First-principles data

## hexagonal TaWB2 (P6_3/mmc)
r2SCAN results
formation energy: 0.0 eV/atom

## hexagonal Ca2Rh3Be (P6_3/mmc)
r2SCAN results
formation energy: -0.4 eV/atom

## tetragonal BaPrNiO4 (P4/nmm)
r2SCAN results
formation energy: -2.5 eV/atom

## triclinic (PHI3)(PO2I2) (P1)
optB86b-vdW results
formation energy: -0.5 eV/atom

## trigonal KSnP (P3m1)
HSEsol results
formation energy: -0.4 eV/atom

## orthorhombic RbSnBr3 (Pnma)
r2SCAN results
formation energy: -1.3 eV/atom

## Na2TlAs (Fm-3m)
r2SCAN results
formation energy: -0.4 eV/atom

## monoclinic Pr3O3I2Cl (C2/m)
PBE results
formation energy: -2.7 eV/atom